Q: What does scalar-relativistic r²SCAN give for an isolated pair of neutral Br and Pb atoms (lowest electronic state found, the interaction energy over the bare nuclei's repulsion) (remark: not checked against measurements)?
A: The screening function at an interatomic distance of 0.8 Å is 0.0127, the screening function at an interatomic distance of 0.9 Å is 0.00882 and the screening function at an interatomic distance of 1 Å is 0.00615.

Task: estimate the DD-r²SCAN + one-dimensional multiphonon theory with HSE06 coupling result for Pd on Al's site in alpha-Al2O3 in R-3c (net spin 1 μB at charge -2 and 0 μB at charge -3) (remark: other routes probably dominate; such values missed their lab check badly, and real capture can be far faster).
Answer: direct multiphonon-emission cross section for conduction-band electron capture at room temperature, q = -2 1.5e-21 cm²

Q: What does DFT-r2SCAN give for an O atom (of a hydroxyl; neighbours Zn at 1.97 Å (which has 4 O), In at 2.14 Å (5 O); H at 0.970 Å; 0.97 Å from the defect) at interstitial H (charge +1; as a hydroxyl; nearest metals Zn at 2.5 Å, Zn at 2.5 Å, In at 2.7 Å, Ga at 2.9 Å and Zn at 3.0 Å) in In-Ga-Zn oxide (amorphous, 1:3:6 metal atomic ratio) (remark: such values missed their lab check; a learned potential made the glass; the structure isn't a minimum in HSE06; the sign means little, as η is near 1)?
A: The oxygen-17 quadrupolar coupling C_Q is 7.36 MHz and the electric-field-gradient (EFG) asymmetry η is 0.89.

Q: What does HSE06 on r²SCAN geometries give for a Ga atom (neighbours O at 1.77, 1.77 and 1.80 Å; nearest metal In at 3.17 Å; 2.23 Å from the defect) at an O vacancy (charge +2; the missing O was bonded to 2 In, 1 Ga and 1 Zn; nearest metals Ga at 2.2 Å, In at 2.3 Å, In at 2.6 Å, Zn at 3.7 Å and Zn at 3.7 Å) in low-density a-InGaZnO₄ (ρ = 5.53 g/cm³) (remark: such values missed their lab check; a learned potential made the glass; includes a lasting rearrangement of the glass)?
A: The ⁷¹Ga NMR quadrupolar coupling parameter C_Q is 66.7 MHz and the electric-field-gradient (EFG) asymmetry η is 0.10.